orthorhombic As₂TeS₂ [No. 34] by r²SCAN+rVV10 → net magnetic moment μ 0.00 μB per atom
monoclinic La₂RhIrO₆ [No. 12] by r²SCAN → highest Γ-point phonon frequency without LO–TO splitting 597 cm⁻¹
(121)-oriented monoclinic La₂TiNbO₃N₃ surface [No. 6] by r²SCAN → surface energy γ 1.38 J/m²
BaMgPt2O6 [P-31m] by r²SCAN → average volume per atom 15.0 Å^3/atom